Calculated properties

crystal, space group, functional, result
PtCu2Br6, No. 162, r2SCAN+rVV10, m_h* along the heaviest direction 1.49 m0; energy separation between the highest and second-highest valence bands at the VBM k-point 0.32 eV; minimum interband spacing to the next-higher band over near-edge electron states 0.00 eV; smallest energy separation to the next band among states near the valence band maximum 0.19 eV; highest conduction- or valence-band effective mass m* in any direction 1.49 m0; maximum DOS mass m_d* of the two carrier types 2.00 m0
Mg4CaSiSb2, No. 166, DFT-r2SCAN, m_h* along the heaviest direction 0.64 m0; hole density-of-states effective mass 0.68 m0; energy separation between the highest and second-highest valence bands at the VBM k-point 0.05 eV; smallest energy separation to the next band among states near the valence band maximum 0.00 eV; n-type Fermi surface complexity factor N_v*K* 5.7